Q: What does DFT (r2SCAN) give for orthorhombic sodium tantalate (Pnma)?
A: The occupation n_5d per Ta atom is 2.3, the occupied Ta 5d band centre relative to the VBM is -3.59 eV, the occupation n_2p per O atom is 5.0 and the occupied O 2p band centre relative to the VBM is -2.12 eV.

Q: What does DFT (r2SCAN) give for Ti4MoBi (C2/m)?
A: The occupation n_6p per Bi atom is 3.7 and the occupied Bi 6p band centre relative to EF is -3.93 eV.